Computed values

Compound & Symmetry & System & Theory & N(E) within ~0.2 eV of E_F [states/eV per atom] \\
\hline
rhombohedral gold indium antimonide (Au2In3Sb) & No. 160 & -2.25% biaxial strain parallel to (0001) & WC & 0.377 \\